Ru (0001), bare, reaction Ru(dmbd)(CO)3 → C9H9O3Ru* + H* (by C-H scission; Ru(dmbd)(CO)3 = tricarbonyl(2,3-dimethylbutadiene)ruthenium) at a full inhibitor layer of butanethiol (bound by BuSH → C4H9S* + ½ H2; 5.7 per nm²), surface cell area 1.57 nm², p = 10 Pa by transition-state theory on optB88-vdW//r²SCAN+rVV10 (remark: not checked against measurements; a structure isn't fully relaxed; from a constrained structure, not a true saddle; with estimated vibrations) => log10 of the rate constant of the reaction from the adsorbed state in s⁻¹ (250 °C) -54.4
a-Si3N4 with 4.3 NH2/nm² and 4.3 NH/nm², reaction [C2H3O2]* + Hf(NEtMe)4 → NEtMe* + [C2H3O2]Hf(NEtMe)3 (Hf(NEtMe)4 = tetrakis(ethylmethylamido)hafnium) at a full inhibitor layer of acetic acid (bound by AcOH + NH2* → C2H3O2* + NH3; 4.3 per nm²), less one molecule per cell,, surface cell area 1.16 nm², p = 10 Pa by transition-state theory on ωB97M-V//r²SCAN+rVV10 (remark: not checked against measurements; crowded by its periodic images; from a constrained structure, not a true saddle; its edge-sharing tetrahedra may be unusually reactive; one patch of a glass that a learned potential made; the slab has a lower form; with estimated vibrations) => log10 of the rate constant of the reaction from the adsorbed state in s⁻¹ (250 °C) -6.6
amorphous SiO2 with 4.1 OH per nm², reaction O-H* + Ru(dmbd)(CO)3 → O-Ru(CO)3(dmbd·H)* (Ru(dmbd)(CO)3 = tricarbonyl(2,3-dimethylbutadiene)ruthenium) at a full inhibitor layer of bis(dimethylamino)dimethylsilane (bound by SiMe2(NMe2)2 + H* → SiC4H12N* + C2H7N; 2.1 per nm²), less one molecule per cell,, 1.45 nm² cell, gas at 10 Pa by transition-state theory on ωB97M-V//r²SCAN+rVV10 (remark: not checked against measurements; one patch of a glass that a learned potential made; the reference layer relaxed to a lower form; the slab has a lower form; with estimated vibrations) => log10 of the rate constant of the reaction from the adsorbed state in s⁻¹ (250 °C) -9.4
pristine TiN(100), reaction [C5H7O2]* + MoOF4 → F* + [C5H7O2]MoOF3* at a full inhibitor layer of acetylacetone (enol) (bound by Hacac → C5H7O2* + ½ H2; 3.4 per nm²), surface cell area 1.78 nm², p = 10 Pa by transition-state theory on optB88-vdW//r²SCAN+rVV10 (remark: not checked against measurements; each molecule is taken to wait as the bound ion; its electronic state is in doubt; the adsorbed precursor is ionized, so this holds only at about one per cell; with estimated vibrations) => log10 of the rate constant of the reaction from the adsorbed state in s⁻¹ (400 °C) -1.5
W (110), bare, reaction Hf(NMe2)4 → Hf(NMe2)3* + NMe2* (Hf(NMe2)4 = tetrakis(dimethylamido)hafnium) at a full inhibitor layer of 1,3-dimethylimidazol-2-ylidene (bound by IMe → C5H7N2* + ½ H2; 3.4 per nm²), surface cell area 1.48 nm², p = 10 Pa by transition-state theory on rev-vdW-DF2//r²SCAN+rVV10 (remark: not checked against measurements; with estimated vibrations) => log10 of the rate constant of the reaction from the adsorbed state in s⁻¹ (250 °C) -18.4
amorphous Al2O3 with 7.2 OH/nm², reaction SiH3(nBu) → SiH2(nBu)* + H* (SiH3(nBu) = butylsilane), surface cell area 1.11 nm², p = 10 Pa by transition-state theory on optB88-vdW//r²SCAN+rVV10 (remark: r2SCAN+rVV10 missed its lab check on sticking probabilities; includes a surface proton's move; one patch of a glass that a learned potential made; the slab has a lower form; with estimated vibrations) => log10 of the rate constant of the reaction from the adsorbed state in s⁻¹ (250 °C) 1.6
amorphous HfO2 with 6.7 OH/nm², reaction tBuCOOH → O2CtBu* + H* (by O-H scission; tBuCOOH = pivalic acid), surface cell area 1.19 nm², p = 10 Pa by transition-state theory on ωB97M-V//r²SCAN+rVV10 (remark: r2SCAN+rVV10 missed its lab check on sticking probabilities; a lower path may exist; an unconfirmed saddle; one patch of a glass that a learned potential made; other bonds change too; with estimated vibrations) => log10 of the rate constant of the reaction from the adsorbed state in s⁻¹ (250 °C) 10.8
a-WO3 with 4.1 OH/nm² (W native oxide model), reaction O-[C5H13O2Si]* + Ru(EtCp)2 → O-Ru(EtCp)* + [C5H13O2Si]EtCp (Ru(EtCp)2 = bis(ethylcyclopentadienyl)ruthenium) at a full inhibitor layer of trimethoxy(propyl)silane (bound by Si(nPr)(OMe)3 + H* → SiC5H13O2* + CH4O; 2.0 per nm²), surface cell area 1.46 nm², p = 10 Pa by transition-state theory on HSE06-D3(BJ)//r²SCAN+rVV10 (remark: not checked against measurements; a structure isn't fully relaxed; from a constrained structure, not a true saddle; one patch of a glass that a learned potential made; with estimated vibrations) => log10 of the rate constant of the reaction from the adsorbed state in s⁻¹ (250 °C) -44.9
Co (0001), bare, reaction Ru(EtCp)2 → Ru(EtCp)* + EtCp* (Ru(EtCp)2 = bis(ethylcyclopentadienyl)ruthenium) at a full inhibitor layer of acetylacetone (enol) (bound by Hacac → C5H7O2* + ½ H2; 2.7 per nm²), surface cell area 1.47 nm², p = 10 Pa by transition-state theory on optB88-vdW//r²SCAN+rVV10 (remark: not checked against measurements; from a constrained structure, not a true saddle; with estimated vibrations) => log10 of the rate constant of the reaction from the adsorbed state in s⁻¹ (250 °C) -34.0
Mo (110), bare, reaction EtSH → SEt* + H* (by S-H scission; EtSH = ethanethiol), surface cell area 1.12 nm², p = 10 Pa by transition-state theory on optB88-vdW//r²SCAN+rVV10 (remark: r2SCAN+rVV10 missed its lab check on sticking probabilities; with estimated vibrations) => log10 of the rate constant of the reaction from the adsorbed state in s⁻¹ (250 °C) 11.3
bare Cu(111), reaction [C11H19O2]* + Ru(tmm)(CO)3 → [C11H19O2]Ru(tmm)(CO)2* + CO (Ru(tmm)(CO)3 = tricarbonyl(trimethylenemethane)ruthenium) at a full inhibitor layer of 2,2,6,6-tetramethyl-3,5-heptanedione (enol) (bound by Hthd → C11H19O2* + ½ H2; 1.3 per nm²), 1.48 nm² cell, gas at 10 Pa by transition-state theory on rev-vdW-DF2//r²SCAN+rVV10 (remark: not checked against measurements; from a constrained structure, not a true saddle; with estimated vibrations) => log10 of the rate constant of the reaction from the adsorbed state in s⁻¹ (250 °C) -4.5
hydroxylated m-ZrO2(-111) surface (4.5 bridging OH/nm²), reaction Ru(tmm)(CO)3 → Ru(tmm)(CO)2* + CO (Ru(tmm)(CO)3 = tricarbonyl(trimethylenemethane)ruthenium) at a full inhibitor layer of butylphosphonic acid (bound by BuPO3H2 + OH* → PC4H10O3* + H2O; 4.5 per nm²), surface cell area 1.33 nm², p = 10 Pa by transition-state theory on HSE06-D3(BJ)//r²SCAN+rVV10 (remark: not checked against measurements; a surface atom is drawn up, over an unknown barrier; from a constrained structure, not a true saddle; the reference layer relaxed to a lower form; with estimated vibrations) => log10 of the rate constant of the reaction from the adsorbed state in s⁻¹ (250 °C) -67.6